Calculated properties

| formula | symmetry | theory | B0 [GPa] |
|---|---|---|---|
| Cu6NiPt5 | Immm, no. 71 | PET-OMat-S (machine-learned potential) | 184 |
| Al2InP2Sb | Cm, no. 8 | DFT-PBEsol | 68 |